DFT results

Task: estimate the HISS result for H interstitial near the amorphous HfO2/amorphous InGaZn4O7 interface (5.8 Å into the amorphous HfO2 from interface 2, bonded to 1 O at charge +1, bonded to 2 Hf at charge -1) (remark: one site in one model; one charge is only metastable; its depth differs with its charge; the same calculation in HSE06 missed its lab check).
Answer: Et − Ev (+1/0), a-InGaZn4O7 6.57 eV and Et − Ev (+1/-1), a-InGaZn4O7 4.61 eV

Q: What does HISS give for Sn on Zn's site near the interface of amorphous Al2O3 on amorphous InGaZn4O7 (0.3 Å into the amorphous InGaZn4O7 from interface 1) (remark: one site in one model; the glass itself may hold the carrier; the same calculation in HSE06 missed its lab check)?
A: The Et − Ev (+2/0), a-InGaZn4O7 is 3.16 eV.